bare a-Al₂O₃ surface, one impact of a neutral 50 eV Ar atom, incident along the normal, aimed at a point 0.1 Å from the highest Al atom, on a line that passes 0.10 Å from Al 0.5 Å below the top and 1.69 Å from O at the top, slab at 0 K, at the moment of the greatest force on the projectile
functional: RPBE on r2SCAN geometries
remark: not checked against measurements; one trajectory, not a mean; a learned potential made the glass
potential energy U, with U = 0 for the slab at rest and the projectile infinitely far away: 25.07 eV

p(2×2)-reconstructed clean Si(100) with buckled dimers, one impact of a neutral 25 eV C atom, perpendicular impact, aimed 1.79 Å laterally from a surface Si at the very top and 0.84 Å from a deeper Si 1.4 Å beneath the top, 0 K slab, at the instant of greatest force on the projectile
functional: RPBE on r2SCAN geometries
remark: not checked against measurements; one trajectory, not a mean
potential energy U, with U = 0 for the slab at rest and the projectile infinitely far away: 7.80 eV